Calculated properties

Calculations on a nanosheet of GeSb₂Se₄ [#160] (1L) with r²SCAN (remark: doubtful) yield an IP of 5.81 eV.
With GGA-PBE, we obtain for the (110) surface of C [Fd-3m] (5.0 Å film, hydrogen-capped) an IP of 3.52 eV.
With MS2, we obtain for the (110) surface of Pb2SSe [P4/mmm] (9.0 Å film) an IP of 4.48 eV.
Calculations on the (001) surface of α-cristobalite GeO2 [P41212] (9.1 Å film) with SCAN yield an IP of 8.46 eV.
With WC, we obtain for a (100)-oriented SnPb₂Se₂Te surface [#71] (t_film = 4.3 Å) an IP of 4.07 eV.
Calculations on a nanosheet of HfZrSnSe₆ (hafnium zirconium tin selenide) with GGA-PBEsol yield an IP of 5.74 eV.
Calculations on a (010)-oriented Zn₃SSeTe surface [#8] (t_film = 6.1 Å) with DFT-LDA yield an IP of 5.88 eV.
Calculations on a (112̄0)-oriented CaFCl surface [#194] (t_film = 5.9 Å) with HSE06@PBE yield an IP of 7.73 eV.
With GGA-PBE, we obtain for the (112̄0) surface of CdMnS₂ (cadmium manganese sulfide) [#160] (t_film = 6.1 Å) (remark: not the ground state) an IP of 4.73 eV.
Calculations on the (110) surface of GaAs (gallium arsenide) (t_film = 4.0 Å) with revPBE yield an IP of 5.11 eV. In experiments on it, the ionisation energy is 5.4 eV (single crystal, (110) face, cleaved surface, photoelectric yield spectra).
With DFT-LDA, we obtain for a (112̄0)-oriented w-BN surface [#186] (t_film = 3.8 Å) an IP of 6.42 eV.
With HSE06@PBE, we obtain for a slab cut parallel to the (100) plane of HfO₂ (hafnium oxide) (thickness of about 12 Å, with substitution of the outermost O by S) an IP of 7.12 eV.